Computed values

Formula  Symmetry  Case  Theory  Remark  E_f [eV]
Al5PSb4  I-4  neutral Sb-on-Al antisite (next to 4 Sb), 40-atom cell, from the pure elements  PBEsol  -  1.71
Cu3Ta4  P6/mmm, hexagonal  neutral Cu vacancy defect (Vac_Cu), 28-atom host supercell, Cu-rich regime  PET-OMAD-S (machine-learned potential)  -  1.91
ordered GaTe0.5Se0.5  P-1, triclinic  neutral Te vacancy defect (Vac_Te) (site 2 of 2), 32-atom supercell, referenced to the pure elements  HSE06+D3(BJ)  doubtful: it includes the strain energy of another functional's geometry  3.33
Ca3Mg3In8  C2/m  neutral Ca interstitial, 28-atom cell, from the pure elements  r2SCAN+SOC  doubtful: it includes the strain energy of another functional's geometry  1.69
Br2Li5N  Immm, orthorhombic  neutral Br-on-N antisite defect (Br_N), 40-atom supercell, referenced to the pure elements  SevenNet-0+D3(BJ) (machine-learned potential)  -  0.49
In6NP5  P3m1, trigonal  neutral O interstitial (O_i), 36-atom supercell, referenced to the pure elements  r2SCAN+D4  -  -1.16
AuIn3Sr2  Cm, monoclinic  neutral Au vacancy defect (Vac_Au), 24-atom supercell, referenced to the pure elements  r²SCAN  -  1.76
Bi2O6Sr  P-31m, trigonal  neutral Bi vacancy defect (Vac_Bi), 27-atom supercell, referenced to the pure elements  PBEsol  -  8.54
Cs2GeSe4  P-1, triclinic  neutral Cs vacancy defect (Vac_Cs) (site 2 of 2), 28-atom supercell, referenced to the pure elements  PET-OMAD-S (machine-learned potential)  -  3.11
Zr2TaC2  C2/c  neutral Zr interstitial, 30-atom cell, from the pure elements  HSE06  doubtful: it includes the strain energy of another functional's geometry  4.81
Ba2O6ScZr  Fm-3m, cubic  neutral Zr self-interstitial (Zr_i), 30-atom supercell, referenced to the pure elements  PBEsol  -  -4.24
Mg2N4SrW  Pmn2_1, orthorhombic  neutral Mg self-interstitial (Mg_i), 32-atom supercell, referenced to the pure elements  PET-OMat-S (machine-learned potential)  -  3.23